Relaxed structures from a DFT study of interstitial C near the interface of SiO2 on 4H-SiC(1-100)

They can include metastable forms and reference structures, such as a clean host or a free molecule. Learned potentials proposed many of the starting structures, and made any amorphous part.

A periodic cell (C81H4O69Si112, net moment 2 μB), relaxed in r2SCAN:
266
Lattice="12.3112 0 0 0 10.0772 0 -0.1149 0.7693 25.09" pbc="T T T"
Si 4.553 5.249 0.148
C 4.628 7.168 0.139
C 7.739 7.099 0.214
C 1.52 7.171 0.239
H 3.06 10.021 0.181
Si 1.506 5.276 0.302
C 10.778 7.113 0.384
C 6.16 4.555 0.985
Si 6.137 2.669 1.132
Si 3.049 2.768 1.119
C 12.29 4.522 1.14
Si 3.083 7.748 1.127
Si 6.161 7.763 1.068
Si 12.297 2.637 1.162
C 3.067 4.659 1.176
Si 9.223 7.703 1.233
Si 0.012 7.778 1.185
C 3.067 9.619 1.204
C 6.172 9.632 1.169
C 9.205 9.592 1.226
C 12.275 9.637 1.207
Si 9.197 2.514 1.372
C 9.206 4.313 1.357
Si 4.612 0.195 2.03
C 1.546 2.084 2.03
C 4.578 2.095 2
Si 7.662 0.125 2.124
Si 10.76 0.127 2.128
Si 1.527 0.192 2.052
C 7.61 2 2.132
C 10.798 2.004 2.133
Si 6.165 5.195 2.844
Si 3.073 5.232 2.941
Si 12.283 5.185 2.93
C -0.009 7.087 2.938
C 3.077 7.121 2.916
C 6.17 7.095 2.858
Si 9.226 5.184 2.969
C 9.228 7.071 2.981
Si 1.533 2.696 3.819
Si 4.595 2.695 3.799
C 1.528 4.585 3.829
C 4.623 4.584 3.788
C 7.667 4.564 3.823
Si 1.534 7.729 3.824
Si 4.624 7.732 3.788
Si 7.681 7.7 3.834
C 1.523 9.619 3.828
C 4.615 9.623 3.811
Si 7.66 2.675 3.865
Si 10.774 2.674 3.873
C 10.767 4.562 3.857
Si 10.77 7.702 3.856
C 7.683 9.582 3.877
C 10.76 9.584 3.883
Si -0.005 0.162 4.739
Si 3.068 0.169 4.706
Si 6.138 0.163 4.727
C 0.003 2.059 4.735
C 3.065 2.067 4.702
C 6.121 2.057 4.717
C 9.22 2.052 4.74
Si 9.222 0.152 4.752
Si 1.522 5.209 5.613
Si 4.613 5.208 5.577
Si 7.674 5.199 5.605
Si 10.764 5.201 5.625
C 1.528 7.104 5.61
C 4.616 7.106 5.577
C 7.682 7.09 5.609
C 10.766 7.09 5.629
Si -0.011 2.688 6.504
Si 3.061 2.689 6.477
Si 6.135 2.685 6.48
Si 9.225 2.684 6.512
C -0.016 4.577 6.517
C 3.072 4.58 6.491
C 6.133 4.572 6.48
C 9.222 4.573 6.501
Si -0.012 7.724 6.515
Si 3.075 7.725 6.487
Si 6.148 7.724 6.487
Si 9.224 7.72 6.506
C -0.012 9.611 6.513
C 3.064 9.614 6.487
C 6.145 9.611 6.497
C 9.228 9.609 6.521
C 4.6 2.061 7.345
C 1.519 2.063 7.374
C 7.677 2.062 7.372
C 10.768 2.07 7.412
Si 1.525 10.246 7.387
Si 4.603 10.243 7.368
Si 7.685 10.245 7.387
Si 10.767 10.248 7.409
Si 6.134 5.208 8.248
Si -0.031 5.211 8.297
Si 3.07 5.208 8.285
Si 9.221 5.211 8.28
C -0.022 7.103 8.302
C 3.075 7.103 8.276
C 6.156 7.1 8.258
C 9.224 7.104 8.283
Si 1.505 2.684 9.142
Si 4.605 2.691 9.096
Si 7.676 2.693 9.139
C 7.667 4.58 9.114
C 4.609 9.602 9.135
Si 10.766 2.7 9.201
C 1.508 4.574 9.161
C 4.62 4.58 9.179
C 10.742 4.591 9.226
Si 1.529 7.73 9.165
Si 4.633 7.718 9.153
Si 7.687 7.733 9.165
Si 10.744 7.734 9.197
C 1.517 9.616 9.166
C 7.692 9.619 9.16
C 10.768 9.623 9.187
C 3.067 2.035 9.932
C 6.121 2.058 9.977
C 9.209 2.068 10.038
Si 3.075 10.215 10.021
Si 6.14 10.251 10.009
C 0 2.086 10.12
Si -0.011 10.258 10.091
Si 9.228 10.261 10.059
Si 1.499 5.225 10.928
Si 7.657 5.224 10.862
C 1.531 7.116 10.944
C 4.674 7.102 10.941
Si 4.658 5.209 10.994
Si 10.729 5.247 11.033
C 7.691 7.122 10.951
C 10.723 7.14 11.007
Si 3.049 2.69 11.628
Si 6.078 2.667 11.731
Si 9.22 2.679 11.811
C 3.046 4.578 11.759
C 9.13 4.554 11.794
Si 3.121 7.688 11.789
Si -0.018 7.755 11.821
Si 6.183 7.791 11.842
C 3.086 9.559 11.804
C 6.147 9.665 11.777
C 9.23 9.684 11.849
Si -0.002 2.747 11.937
C 6.215 4.54 11.874
C -0.031 4.641 11.935
Si 9.186 7.807 11.889
C -0.012 9.617 11.883
C 4.527 2.08 12.611
C 7.614 2.109 12.649
C 1.622 2.042 12.658
C 10.747 2.081 12.726
Si 1.573 10.216 12.682
Si 4.6 10.266 12.668
Si 7.659 10.321 12.685
Si 10.772 10.286 12.793
O 8.702 4.937 13.167
O 3.292 6.918 13.245
O -0.057 7.097 13.325
Si 7.157 4.442 13.544
Si 2.998 5.327 13.465
O 6.388 7.482 13.471
O 8.981 7.553 13.522
Si 0.092 5.497 13.62
H 10.681 2.466 13.753
O 7.315 2.828 13.903
O 2.132 2.504 13.965
Si 3.774 2.765 14.143
H 4.629 9.807 14.073
O 1.57 5.236 14.208
O 1.703 9.703 14.207
O 7.617 9.712 14.2
O 4.012 4.395 14.34
Si 7.659 8.082 14.343
O 10.83 9.827 14.365
O 11.379 5.069 14.789
O 6.643 5.117 14.887
O 4.208 2.087 15.518
O 2.786 7.765 15.739
Si 1.747 9.015 15.658
O 7.641 7.81 15.936
Si 11.183 9.428 15.898
O 0.229 8.535 15.981
Si 11.307 4.703 16.362
Si 6.09 5.185 16.403
O 10.969 3.124 16.488
O 5.058 6.439 16.47
O 9.944 8.695 16.594
O 2.266 10.151 16.701
O 11.496 0.641 16.799
Si 3.962 7.55 16.846
Si 4.175 2.864 16.941
O 5.46 3.816 16.993
O 10.095 5.514 17.039
O 2.924 3.879 17.097
O 0.419 4.954 17.133
O 4.586 9.052 17.136
Si 8.494 8.383 17.23
O 7.393 5.306 17.303
Si 11.662 2.055 17.487
O 0.9 2.449 17.725
Si 3.535 10.188 17.718
Si 1.499 3.952 17.84
O 7.763 9.688 17.915
O 4.136 1.6 17.962
Si 8.794 5.587 18
O 3.191 7.12 18.212
O 8.674 7.191 18.346
O 10.997 2.144 18.95
O 8.941 4.418 19.131
O 3.037 9.634 19.159
O 1.762 4.361 19.379
Si 7.982 10.277 19.445
Si 3.227 8.063 19.534
O 9.542 9.831 19.616
O 7.87 1.861 19.707
O 4.716 7.898 20.118
Si 8.534 3.307 20.272
O 11.615 8.168 20.393
O 6.925 9.445 20.405
O 1.999 7.625 20.455
Si 11.226 2.18 20.554
Si 10.597 9.398 20.761
Si 1.167 4.346 20.882
O 0.156 3.092 21.029
O 6.913 6.788 20.961
Si 6.052 8.167 20.969
O 11.462 0.662 21.083
O 9.848 2.834 21.106
O 0.345 5.74 21.09
Si 0.545 7.352 21.093
O 7.696 4.252 21.337
O 2.414 4.124 21.931
O 9.573 8.998 21.938
Si 7.645 5.757 21.981
O 9.102 6.46 22.322
O 5.508 8.339 22.482
O 0.598 7.906 22.598
Si 9.29 7.911 23.069
O 2.953 8.941 23.1
O 6.887 5.715 23.427
Si 2.747 4.475 23.477
Si 1.426 8.785 23.649
Si 4.497 8.904 23.592
O 4.088 5.392 23.735
O 0.796 10.303 23.7
O 4.985 10.47 23.739
O 10.509 0.832 23.916
O 7.664 0.867 23.868
O 1.476 5.399 23.897
O 7.954 8.33 23.926
O 10.581 8.188 24.03
H 9.218 4.548 24.348
Si 11.999 1.025 24.578
Si 6.191 1.086 24.562
Si 9.081 1.11 24.642
O 2.868 3.234 24.561
O 5.998 2.699 24.746
O -0.103 2.648 24.768
O 9.081 2.71 24.934
C 9.19 5.426 24.991
Si 7.42 6.036 24.953
Si 10.914 6.1 25.085

A periodic cell (C81H4O69Si112, net moment 2 μB), relaxed in r2SCAN:
266
Lattice="12.3112 0 0 0 10.0772 0 -0.1149 0.7693 25.09" pbc="T T T"
Si 4.567 5.253 0.135
C 4.63 7.172 0.131
C 7.789 7.038 0.199
C 1.498 7.178 0.226
H 3.046 10.028 0.165
Si 1.477 5.288 0.289
Si 10.632 5.183 0.39
C 10.75 7.053 0.4
C 6.143 4.561 1.002
Si 12.28 2.645 1.149
Si 6.113 2.69 1.137
Si 3.03 2.777 1.112
C 12.256 4.537 1.092
Si 6.178 7.747 1.064
Si 3.073 7.754 1.123
C 3.046 4.668 1.157
Si 9.213 7.756 1.244
Si 12.302 7.765 1.2
C 3.052 9.625 1.187
C 6.179 9.633 1.156
C 9.194 9.638 1.204
C 12.24 9.634 1.193
Si 9.185 2.664 1.314
C 9.172 4.486 1.3
Si 1.507 0.193 2.041
Si 4.6 0.194 2.022
C 1.523 2.09 2.021
C 4.557 2.095 1.998
Si 7.658 0.172 2.115
Si 10.734 0.169 2.121
C 7.621 2.06 2.104
C 10.761 2.058 2.108
Si 6.141 5.204 2.843
Si 3.057 5.244 2.925
Si 12.273 5.199 2.923
C 3.068 7.13 2.905
C 6.165 7.102 2.851
C 12.295 7.094 2.942
Si 9.176 5.198 2.994
C 9.217 7.092 2.974
Si 1.512 2.703 3.818
Si 4.573 2.704 3.799
C 1.51 4.591 3.814
C 4.6 4.593 3.786
C 7.636 4.582 3.844
C 10.751 4.581 3.849
Si 1.528 7.741 3.822
Si 4.615 7.743 3.781
Si 7.667 7.727 3.832
C 1.508 9.629 3.816
C 4.603 9.631 3.8
Si 7.644 2.697 3.864
Si 10.749 2.693 3.867
Si 10.761 7.726 3.856
C 7.671 9.61 3.862
C 10.745 9.609 3.869
Si -0.02 0.178 4.736
Si 3.054 0.179 4.702
Si 6.123 0.179 4.724
C -0.021 2.072 4.727
C 3.043 2.075 4.699
C 6.102 2.07 4.709
C 9.2 2.07 4.736
Si 9.207 0.174 4.753
Si 1.51 5.216 5.608
Si 4.598 5.219 5.577
Si 7.655 5.215 5.615
Si 10.75 5.218 5.624
C 1.523 7.112 5.601
C 4.61 7.115 5.567
C 7.676 7.107 5.603
C 10.758 7.107 5.621
Si -0.03 2.703 6.498
Si 3.04 2.702 6.473
Si 6.119 2.7 6.475
Si 9.207 2.701 6.509
C -0.028 4.589 6.512
C 3.058 4.591 6.488
C 6.117 4.585 6.484
C 9.21 4.589 6.5
Si -0.018 7.738 6.511
Si 3.069 7.737 6.483
Si 6.138 7.741 6.484
Si 9.216 7.739 6.506
C -0.021 9.624 6.506
C 3.054 9.625 6.48
C 6.135 9.626 6.49
C 9.218 9.624 6.516
C 4.582 2.072 7.343
C 1.5 2.073 7.373
C 7.66 2.073 7.371
C 10.751 2.082 7.412
Si 1.514 10.255 7.384
Si 4.59 10.253 7.364
Si 7.673 10.256 7.384
Si 10.757 10.259 7.407
Si 6.122 5.222 8.247
Si 3.062 5.221 8.279
Si 9.217 5.226 8.277
Si 12.271 5.224 8.293
C -0.027 7.114 8.295
C 3.071 7.113 8.27
C 6.152 7.112 8.253
C 9.22 7.116 8.28
Si 1.491 2.694 9.141
Si 4.591 2.701 9.096
Si 7.663 2.704 9.137
C 7.66 4.591 9.114
Si 4.628 7.729 9.147
C 4.602 9.612 9.133
Si 10.754 2.71 9.201
C 1.501 4.583 9.161
C 4.61 4.588 9.181
C 10.737 4.601 9.226
Si 1.524 7.74 9.158
Si 7.682 7.746 9.159
Si 10.741 7.747 9.191
C 1.511 9.625 9.166
C 7.687 9.63 9.158
C 10.765 9.634 9.187
C 3.053 2.042 9.931
C 6.109 2.066 9.976
C 9.197 2.076 10.036
Si 3.066 10.224 10.023
Si 6.134 10.26 10.008
C -0.012 2.094 10.122
Si -0.015 10.268 10.096
Si 9.222 10.271 10.058
Si 1.493 5.233 10.927
Si 7.653 5.234 10.858
C 1.528 7.123 10.941
C 4.67 7.109 10.937
C 7.689 7.131 10.947
Si 4.652 5.215 10.992
Si 10.726 5.255 11.03
C 10.722 7.147 11.004
Si 3.04 2.699 11.624
Si 6.067 2.675 11.725
Si 9.213 2.685 11.804
C 3.04 4.586 11.763
C 9.128 4.561 11.792
Si 3.117 7.694 11.787
Si -0.021 7.761 11.82
Si 6.179 7.797 11.837
C 3.082 9.565 11.81
C 6.144 9.671 11.777
C 9.229 9.69 11.85
Si -0.011 2.753 11.935
C 6.213 4.548 11.875
C -0.035 4.647 11.939
Si 9.185 7.813 11.884
C -0.011 9.623 11.895
C 4.518 2.086 12.609
C 7.607 2.112 12.646
C 1.616 2.047 12.663
C 10.739 2.086 12.727
Si 1.573 10.221 12.695
Si 4.599 10.271 12.668
Si 7.655 10.324 12.681
Si 10.768 10.29 12.794
O 8.705 4.938 13.168
O 3.286 6.924 13.246
O -0.062 7.102 13.327
Si 7.16 4.444 13.535
Si 2.993 5.332 13.466
O 6.386 7.484 13.469
O 8.982 7.557 13.521
Si 0.089 5.502 13.62
H 10.669 2.474 13.753
O 7.313 2.829 13.9
O 2.123 2.518 13.966
Si 3.767 2.771 14.138
H 4.637 9.82 14.076
O 1.567 5.244 14.216
O 1.721 9.73 14.235
O 7.617 9.716 14.201
O 4.007 4.4 14.346
Si 7.658 8.085 14.335
O 10.829 9.839 14.374
O 11.379 5.073 14.799
O 6.663 5.112 14.889
O 4.2 2.076 15.508
O 2.786 7.754 15.747
Si 1.755 9.013 15.673
O 7.641 7.808 15.934
Si 11.184 9.423 15.898
O 0.233 8.537 15.985
Si 11.31 4.694 16.365
Si 6.097 5.168 16.394
O 5.07 6.422 16.448
O 10.968 3.114 16.496
O 9.952 8.674 16.597
O 11.48 0.625 16.827
Si 3.983 7.537 16.827
O 2.274 10.11 16.766
Si 4.182 2.845 16.931
O 5.465 3.8 16.985
O 2.928 3.854 17.098
O 0.423 4.938 17.139
O 10.099 5.494 17.063
O 4.62 9.035 17.107
Si 8.498 8.372 17.221
O 7.39 5.289 17.316
Si 11.657 2.044 17.495
O 0.897 2.431 17.733
Si 3.582 10.159 17.732
Si 1.504 3.931 17.835
O 7.78 9.679 17.926
O 4.164 1.582 17.957
Si 8.79 5.578 18.006
O 3.251 7.101 18.215
O 8.668 7.183 18.349
O 10.995 2.142 18.965
O 8.923 4.428 19.167
O 3.182 9.594 19.204
O 1.774 4.339 19.374
Si 8.016 10.265 19.448
Si 3.347 8.013 19.55
O 9.576 9.822 19.619
O 7.894 1.847 19.715
O 4.852 7.783 20.104
Si 8.544 3.291 20.283
O 11.744 8.2 20.296
O 6.982 9.436 20.436
O 2.124 7.584 20.491
Si 11.232 2.177 20.566
Si 10.673 9.365 20.709
Si 1.176 4.347 20.872
O 0.153 3.101 21.037
Si 6.128 8.158 21.011
O 11.461 0.655 21.102
O 9.855 2.835 21.127
O 0.367 5.756 21.054
O 7.106 6.837 21.106
Si 0.631 7.359 21.056
O 7.695 4.213 21.382
O 9.669 8.784 21.846
O 2.412 4.134 21.927
Si 7.584 5.664 22.1
O 5.511 8.337 22.487
O 9.202 6.28 22.612
O 0.608 7.925 22.557
Si 9.377 7.93 23.134
O 2.95 8.955 23.103
Si 2.722 4.498 23.477
O 6.867 5.635 23.534
Si 1.417 8.796 23.64
Si 4.495 8.913 23.598
O 4.064 5.413 23.719
O 0.768 10.306 23.68
O 4.99 10.477 23.72
H 9.39 4.533 23.777
O 10.477 0.845 23.893
O 7.66 0.904 23.858
O 1.435 5.42 23.874
O 8.013 8.316 23.921
C 9.367 5.596 24.013
O 10.673 8.136 24.066
Si 11.975 1.024 24.568
Si 6.181 1.103 24.561
Si 9.068 1.187 24.637
O 2.84 3.251 24.551
O 5.976 2.712 24.748
O 12.186 2.646 24.757
O 9.081 2.805 24.883
Si 7.646 5.898 25.075

A periodic cell (C81H4O69Si112, charge -1, net moment 1 μB), relaxed in r2SCAN:
266
Lattice="12.3112 0 0 0 10.0772 0 -0.1149 0.7693 25.09" pbc="T T T"
Si 4.558 5.258 0.148
C 4.627 7.18 0.146
C 7.782 7.065 0.227
C 1.516 7.189 0.241
H 3.056 10.034 0.182
Si 1.498 5.296 0.301
C 10.795 7.149 0.413
Si 10.76 5.342 0.732
C 6.11 4.567 0.988
Si 6.117 2.697 1.127
Si 3.038 2.791 1.121
C 0.031 4.519 1.143
Si 3.086 7.759 1.127
Si 6.187 7.753 1.054
Si 12.298 2.648 1.155
C 9.052 4.402 1.205
C 3.052 4.68 1.17
Si 0.02 7.804 1.206
Si 9.224 7.767 1.227
C 3.064 9.63 1.204
C 6.177 9.637 1.166
C 9.196 9.645 1.22
C 12.274 9.663 1.217
Si 9.17 2.605 1.298
Si 4.613 0.204 2.024
C 1.541 2.098 2.033
C 4.565 2.102 1.999
Si 1.529 0.211 2.054
Si 7.659 0.167 2.116
Si 10.747 0.175 2.118
C 7.611 2.04 2.107
C 10.767 2.058 2.101
Si 6.159 5.202 2.83
Si 3.069 5.248 2.937
Si 9.265 5.218 2.878
Si 12.269 5.208 2.941
C 3.079 7.138 2.919
C 6.171 7.107 2.853
C 0.005 7.113 2.956
C 9.228 7.113 2.974
Si 1.529 2.717 3.816
Si 4.591 2.713 3.792
Si 7.665 2.709 3.839
C 1.53 4.604 3.837
C 4.618 4.6 3.786
C 7.684 4.593 3.792
Si 1.542 7.748 3.83
Si 4.63 7.745 3.779
Si 7.68 7.723 3.822
Si 10.768 7.725 3.848
C 1.526 9.637 3.832
C 4.615 9.638 3.81
Si 10.762 2.699 3.857
C 10.759 4.57 3.855
C 7.678 9.608 3.869
C 10.757 9.613 3.874
Si -0.007 0.183 4.729
Si 3.07 0.187 4.701
Si 6.139 0.186 4.716
Si 9.216 0.174 4.741
C -0.003 2.076 4.722
C 3.063 2.083 4.7
C 6.124 2.079 4.704
C 9.212 2.069 4.729
Si 1.524 5.225 5.611
Si 4.613 5.22 5.568
Si 7.679 5.217 5.573
Si 10.758 5.209 5.608
C 1.532 7.12 5.617
C 4.617 7.12 5.575
C 7.683 7.109 5.603
C 10.766 7.105 5.625
Si -0.017 2.707 6.488
Si 3.061 2.705 6.47
Si 6.136 2.703 6.463
Si 9.223 2.704 6.494
C -0.017 4.595 6.513
C 3.074 4.595 6.493
C 6.138 4.589 6.468
C 9.217 4.591 6.494
Si -0.014 7.737 6.507
Si 3.078 7.739 6.483
Si 6.15 7.739 6.476
Si 9.223 7.735 6.494
C -0.013 9.626 6.508
C 3.065 9.629 6.486
C 6.144 9.628 6.492
C 9.227 9.625 6.515
C 4.601 2.076 7.338
C 1.515 2.078 7.367
C 7.677 2.077 7.364
C 10.765 2.085 7.405
Si 1.524 10.261 7.378
Si 4.604 10.258 7.36
Si 7.684 10.26 7.377
Si 10.765 10.263 7.398
Si 6.137 5.221 8.233
Si -0.031 5.223 8.286
Si 3.07 5.22 8.279
Si 9.218 5.225 8.266
C -0.022 7.117 8.3
C 3.077 7.116 8.277
C 6.156 7.114 8.253
C 9.223 7.118 8.279
Si 1.503 2.696 9.131
Si 4.606 2.703 9.086
Si 7.675 2.705 9.127
C 7.667 4.592 9.11
Si 4.635 7.729 9.148
C 4.61 9.614 9.131
Si 10.764 2.712 9.189
C 1.507 4.586 9.159
C 4.622 4.592 9.175
C 10.74 4.603 9.219
Si 1.528 7.741 9.159
Si 7.687 7.745 9.157
Si 10.743 7.745 9.188
C 1.516 9.628 9.163
C 7.691 9.631 9.155
C 10.768 9.635 9.182
C 3.066 2.046 9.925
C 6.121 2.068 9.972
C 9.208 2.078 10.032
Si 3.074 10.226 10.012
Si 6.14 10.261 10.002
C -0.002 2.096 10.115
Si -0.012 10.268 10.084
Si 9.228 10.272 10.051
Si 1.497 5.233 10.922
Si 7.657 5.232 10.853
C 1.53 7.124 10.942
C 4.675 7.112 10.94
C 7.691 7.131 10.947
Si 4.659 5.218 10.986
Si 10.728 5.256 11.023
C 10.722 7.148 11.003
Si 3.048 2.699 11.619
Si 6.078 2.675 11.722
Si 9.219 2.686 11.802
C 3.045 4.587 11.755
C 9.131 4.562 11.788
Si 3.121 7.696 11.783
Si -0.02 7.76 11.818
Si 6.184 7.799 11.839
C 3.085 9.567 11.8
C 6.147 9.673 11.774
C 9.23 9.692 11.845
Si -0.005 2.753 11.928
C 6.216 4.548 11.871
C -0.034 4.647 11.933
Si 9.186 7.814 11.882
C -0.012 9.623 11.882
C 4.526 2.089 12.605
C 7.614 2.115 12.643
C 1.621 2.049 12.652
C 10.746 2.086 12.722
Si 1.574 10.223 12.678
Si 4.6 10.275 12.661
Si 7.659 10.327 12.681
Si 10.77 10.29 12.79
O 8.705 4.942 13.164
O 3.29 6.925 13.242
O 12.245 7.099 13.323
Si 7.16 4.447 13.536
Si 2.997 5.334 13.459
O 6.391 7.491 13.471
O 8.984 7.561 13.518
Si 0.087 5.499 13.618
H 10.679 2.474 13.748
O 7.318 2.833 13.899
O 2.129 2.513 13.959
Si 3.772 2.772 14.136
H 4.63 9.818 14.067
O 1.569 5.245 14.204
O 1.71 9.713 14.207
O 7.619 9.719 14.198
O 4.008 4.402 14.338
Si 7.664 8.089 14.343
O 10.824 9.823 14.363
O 11.383 5.063 14.797
O 6.65 5.116 14.884
O 4.201 2.087 15.51
O 2.793 7.764 15.733
Si 1.752 9.012 15.652
O 7.653 7.812 15.938
Si 11.186 9.414 15.892
O 0.235 8.522 15.965
Si 11.306 4.684 16.368
Si 6.093 5.18 16.397
O 10.977 3.102 16.492
O 5.068 6.439 16.452
O 9.958 8.675 16.602
O 2.266 10.14 16.709
O 11.511 0.626 16.79
Si 3.974 7.548 16.836
Si 4.169 2.858 16.935
O 5.451 3.814 16.983
O 2.915 3.867 17.095
O 0.416 4.94 17.141
O 10.088 5.477 17.052
O 4.595 9.052 17.121
Si 8.509 8.36 17.244
O 7.39 5.293 17.305
Si 11.663 2.032 17.497
O 0.898 2.436 17.741
Si 3.54 10.176 17.721
Si 1.497 3.939 17.85
O 7.79 9.657 17.949
O 4.135 1.593 17.956
Si 8.788 5.551 18.02
O 3.218 7.111 18.204
O 8.68 7.16 18.352
O 10.991 2.093 18.954
O 8.915 4.373 19.14
O 3.06 9.612 19.162
O 1.769 4.352 19.384
Si 3.258 8.039 19.54
Si 7.994 10.224 19.494
O 7.867 1.808 19.737
O 9.545 9.78 19.691
O 4.739 7.873 20.127
Si 8.519 3.265 20.299
O 2.033 7.578 20.448
O 11.668 8.162 20.355
O 6.947 9.373 20.439
Si 11.225 2.143 20.562
Si 10.624 9.343 20.815
Si 1.161 4.334 20.886
O 0.153 3.074 21.008
O 6.863 6.697 21.036
Si 6.062 8.106 21.016
O 9.851 2.802 21.11
O 0.341 5.729 21.085
Si 0.571 7.338 21.083
O 11.47 10.712 21.106
O 7.67 4.183 21.361
O 2.398 4.123 21.94
O 9.685 8.864 22.013
Si 7.64 5.681 22.054
O 9.118 6.385 22.233
O 5.504 8.324 22.511
O 0.624 7.914 22.575
Si 9.383 7.74 23.14
O 2.952 8.954 23.104
Si 2.725 4.507 23.484
O 6.953 5.613 23.527
Si 4.493 8.909 23.61
O 4.067 5.419 23.727
Si 1.423 8.793 23.651
O 0.787 10.307 23.697
O 4.982 10.476 23.735
O 10.503 0.815 23.924
O 7.656 0.867 23.864
O 1.449 5.438 23.883
O 8.043 8.28 23.945
H 9.521 4.661 24.133
O 10.709 8.027 24.066
Si 11.994 1.028 24.582
Si 6.185 1.096 24.563
Si 9.072 1.141 24.63
O 2.845 3.262 24.562
O 5.979 2.705 24.746
C 9.372 5.576 24.696
O -0.105 2.652 24.761
O 9.075 2.753 24.873
Si 7.56 5.943 25.081
